PET-OMat-S (machine-learned potential) gives silicon at the sulfur position (SiS) (site 3 of 3) in PdS6Ta2 (space group C2/m, no. 12) (1 out of 18) (remark: doubtful: it includes the strain energy of another functional's geometry) a substitutional energy of 2.28 eV.
rev-vdW-DF2 gives cadmium at the lanthanum position (CdLa) in double perovskite GeLa2MgO6 (1 out of 6) (remark: doubtful: it includes the strain energy of another functional's geometry) a substitutional energy of 8.16 eV.
LDA gives chlorine at the boron position (ClB) in AlB2-type yttrium diboride (1 out of 16) (remark: doubtful: it includes the strain energy of another functional's geometry) a substitutional energy of 0.26 eV.
PBEsol predicts that silicon at the indium position (SiIn) (site 4 of 5) in GaIn5Se2Te4 (space group P3m1, no. 156) (1 out of 15) has a substitutional energy of 0.96 eV.
r²SCAN+SOC predicts that Li substituting for Zn (4-fold site) in Ba2MgZn3Si4 (space group P-4m2) (1 in 12) (remark: doubtful: it includes the strain energy of another functional's geometry) has a substitutional energy of 0.19 eV.
AM05 gives gold at the nickel position (AuNi) (site 2 of 3) in Ba6Ni5O15 (space group R32, no. 155) (1 out of 5) (remark: doubtful: it includes the strain energy of another functional's geometry) a substitutional energy of 3.54 eV.
r²SCAN+D3(BJ)-ATM gives gallium at the zinc position (GaZn) (next to 1 Se and 3 Te) in HgSeTe3Zn3 (space group Amm2, no. 38) (1 out of 12) a substitutional energy of 1.07 eV.
MACE-MPA-0 (machine-learned potential) gives indium at the bismuth position (InBi) (next to 8 Bi and 4 Sr) in Bi6CaSr (space group P4/mmm, no. 123) (1 out of 24) a substitutional energy of 0.11 eV.